Calculated properties

Within a mean-field microkinetic model on optB88-vdW//rev-vdW-DF2 (worse than guessing on published processes), rhodium thermal ALD on the Rh(111) surface by alternating RhCl₃ and CH₃CH₂OH pulses (doses: 10 Pa for 2 s then 100 Pa for 10 s, with 5 s purges) (remark: this model missed its lab check; no growth of Rh; that may be false, as this functional puts deposition too far uphill) is found to have a net Rh growth per cycle (100 °C) of 0.00 atoms/nm² and a net Rh growth per cycle (200 °C) of 0.020 atoms/nm².